According to HSE06 on r²SCAN geometries, an In atom (bonded to 6 O; 3.87 Å from the defect) at interstitial H (charge -1; as H on metal; nearest metals Ga at 1.8 Å, Zn at 1.8 Å, Zn at 2.0 Å, Ga at 2.7 Å and In at 3.5 Å) in amorphous InGaZnO4 (cooled at 270 K/ps) (remark: such values missed their lab check, which had only other elements; a learned potential made the glass; usually not the lowest form at this charge) has a ¹¹⁵In quadrupolar coupling constant C_Q of 195 MHz.